DFT results

## HfMo2Se4Te2 (space group Cm)
r2SCAN+rVV10 results
mean distance from the Hf site to its 6 nearest neighbours: 2.714 Å